{"formula": "Sc2GaAlN4", "sg": "Cm", "xc": "DFT-PBEsol", "remark": "doubtful: it includes the strain energy of another functional's geometry", "mixing energy relative to Sc3AlN4 and Ga3AlN4 in the C2/m structure [meV per atom]": 26.95}